First-principles data

## gas-phase ion-pair dissociation e⁻ + BeCl₂ → BeCl⁺ + Cl⁻ + e⁻
ωB97M-V//ωB97X-D3(BJ) results
remark: not checked against measurements
thermochemical threshold energy at 0 K: 10.58 eV

## gas-phase electron-impact dissociative ionization e + CHBrI → CHI⁺ + Br + 2e
PBE0-D3(BJ)//ωB97X-D3(BJ) results
remark: not checked against measurements
thermochemical threshold energy at 0 K: 11.80 eV

## the gas-phase ion-pair formation e⁻ + MoCp2H2 → MoCp2H⁺ + H⁻ + e⁻
r²SCAN-D4//ωB97X-D3(BJ) results
remark: not checked against measurements
thermochemical threshold energy at 0 K: 8.10 eV

## gas-phase ion-pair formation e⁻ + Hf(tBu)(OMe)3 → Hf(OMe)3⁺ + tBu⁻ + e⁻
r²SCAN-D4//ωB97X-D3(BJ) results
remark: not checked against measurements
thermochemical threshold energy at 0 K: 8.83 eV

## gas-phase dissociative ionization e⁻ + Ca(allyl)2 → Ca(allyl) + allyl⁺ + 2 e⁻
ωB97M-V//ωB97X-D3(BJ) results
remark: not checked against measurements
thermochemical threshold energy at 0 K: 10.64 eV

## gas-phase dissociative ionization e⁻ + WCp(CO)2 → WCp(CO)⁺ + CO + 2 e⁻
PBE0-D3(BJ)//ωB97X-D3(BJ) results
remark: not checked against measurements; a ground state's spin is unsure
thermochemical threshold energy at 0 K: 9.14 eV

## gas-phase dissociative ionization e⁻ + GaCl2(dmp) → GaCl2⁺ + dmp + 2 e⁻, dmp: 3-dimethylaminopropyl
ωB97M-V//ωB97X-D3(BJ) results
remark: not checked against measurements
thermochemical threshold energy at 0 K: 12.30 eV

## dissociative attachment of a free electron to CH₂Br₂ (gas phase, products CHBr₂⁻ and H)
CCSD(T)//ωB97X-D3(BJ) results
remark: not checked against measurements
thermochemical threshold energy at 0 K: 2.39 eV